First-principles data

formula & symmetry & theory & result \\
\hline
Nb2SrBaO7 & Cmc21 & a switching path (energies and Berry phases in r2SCAN) & ideal polarisation reversal field 3.2 MV/cm \\
FeKS2 & C2/c & r2SCAN, averaged at 300 K & average effective mass of holes 1.38 m_e \\
Y3Al & Pm-3m & r2SCAN+rVV10 & magnetization M 0.34 Bohr magnetons per atom \\
HgZnVO5H & Pnma & r2SCAN+rVV10 & orientation-averaged dn/dp 11.84 10⁻³ per GPa; max. stress optical coefficient (SOC) 7.57 per TPa; highest AO figure of merit for longitudinal acoustic waves 17.3 10⁻¹⁵ s³/kg; Brillouin figure (n⁷p²/ρv)_max 574 10⁻⁹ m² s/kg \\